First-principles data

Formula & Symmetry & Method & Result \\
\hline
Ba-Pt-Ag compound Ba$_{2}$Pt$_{5}$Ag$_{5}$ & No. 47 & r2SCAN meta-GGA & Fermi-level DOS projected onto Ba 5d orbitals (per eV per Ba atom) 0.13; Fermi-level DOS projected onto Pt 5d orbitals (per eV per Pt atom) 0.38; Fermi-level DOS projected onto Ag 4d orbitals (per eV per Ag atom) 0.036 \\
Pd-Ag-Au compound Pd$_{4}$Ag$_{7}$Au & No. 2 & r2SCAN meta-GGA & Fermi-level DOS projected onto Pd 4d orbitals (per eV per Pd atom) 0.34; Fermi-level DOS projected onto Ag 4d orbitals (per eV per Ag atom) 0.047; Fermi-level DOS projected onto Au 5d orbitals (per eV per Au atom) 0.066 \\
Y-Au-Zn compound Y$_{2}$Au$_{3}$Zn$_{2}$ & No. 63 & r2SCAN meta-GGA & Fermi-level DOS projected onto Y 4d orbitals (per eV per Y atom) 0.94; Fermi-level DOS projected onto Au 5d orbitals (per eV per Au atom) 0.054; Fermi-level DOS projected onto Zn 3d orbitals (per eV per Zn atom) 0.007 \\
zirconium cobalt copper germanide Zr$_{2}$CoCuGe$_{2}$ & No. 156 & r2SCAN meta-GGA & Fermi-level DOS projected onto Zr 4d orbitals (per eV per Zr atom) 0.14; Fermi-level DOS projected onto Co 3d orbitals (per eV per Co atom) 0.25; Fermi-level DOS projected onto Cu 3d orbitals (per eV per Cu atom) 0.015; Fermi-level DOS projected onto Ge 4s orbitals (per eV per Ge atom) 0.002; Fermi-level DOS projected onto Ge 4p orbitals (per eV per Ge atom) 0.033 \\
La-Cu-Al compound LaCuAl & No. 12 & r2SCAN meta-GGA & Fermi-level DOS projected onto La 5d orbitals (per eV per La atom) 1.04; Fermi-level DOS projected onto La 4f orbitals (per eV per La atom) 0.12; Fermi-level DOS projected onto Cu 3d orbitals (per eV per Cu atom) 0.087; Fermi-level DOS projected onto Al 3p orbitals (per eV per Al atom) 0.45 \\
Sc2TiNbN4 & P2/m & r2SCAN meta-GGA & Fermi-level DOS projected onto Sc 3d orbitals (per eV per Sc atom) 0.23; Fermi-level DOS projected onto Ti 3d orbitals (per eV per Ti atom) 0.96; Fermi-level DOS projected onto Nb 4d orbitals (per eV per Nb atom) 0.93; Fermi-level DOS projected onto N 2p orbitals (per eV per N atom) 0.11 \\
Sc-Zn-Ga compound Sc$_{5}$ZnGa$_{4}$ & No. 123 & r2SCAN meta-GGA & Fermi-level DOS projected onto Sc 3d orbitals (per eV per Sc atom) 0.74; Fermi-level DOS projected onto Zn 3d orbitals (per eV per Zn atom) 0.018; Fermi-level DOS projected onto Ga 4s orbitals (per eV per Ga atom) 0.025; Fermi-level DOS projected onto Ga 4p orbitals (per eV per Ga atom) 0.14 \\
YAgZn17 & R3m & r2SCAN meta-GGA & Fermi-level DOS projected onto Y 4d orbitals (per eV per Y atom) 0.87; Fermi-level DOS projected onto Ag 4d orbitals (per eV per Ag atom) 0.037; Fermi-level DOS projected onto Zn 3d orbitals (per eV per Zn atom) 0.006 \\
cesium silver tin chloride Cs$_{3}$AgSn$_{2}$Cl$_{9}$ & No. 164 & r2SCAN+rVV10 & Fermi-level DOS projected onto Ag 4d orbitals (per eV per Ag atom) 0.26; Fermi-level DOS projected onto Sn 5s orbitals (per eV per Sn atom) 0.61; Fermi-level DOS projected onto Sn 5p orbitals (per eV per Sn atom) 0.086; Fermi-level DOS projected onto Cl 3p orbitals (per eV per Cl atom) 0.20 \\
Zr-Mn-Ga compound Zr$_{2}$Mn$_{3}$Ga & No. 194 & r2SCAN meta-GGA & Fermi-level DOS projected onto Zr 4d orbitals (per eV per Zr atom) 0.90; Fermi-level DOS projected onto Mn 3d orbitals (per eV per Mn atom) 0.54; Fermi-level DOS projected onto Ga 4s orbitals (per eV per Ga atom) 0.020; Fermi-level DOS projected onto Ga 4p orbitals (per eV per Ga atom) 0.38 \\
Y12MgFe6 & Im-3 & r2SCAN meta-GGA & Fermi-level DOS projected onto Y 4d orbitals (per eV per Y atom) 0.98; Fermi-level DOS projected onto Fe 3d orbitals (per eV per Fe atom) 0.51 \\
Y-Ni-Ru-Ga compound YNiRuGa$_{2}$ & No. 119 & r2SCAN meta-GGA & Fermi-level DOS projected onto Y 4d orbitals (per eV per Y atom) 0.67; Fermi-level DOS projected onto Ni 3d orbitals (per eV per Ni atom) 0.25; Fermi-level DOS projected onto Ru 4d orbitals (per eV per Ru atom) 0.81; Fermi-level DOS projected onto Ga 4s orbitals (per eV per Ga atom) 0.038; Fermi-level DOS projected onto Ga 4p orbitals (per eV per Ga atom) 0.32 \\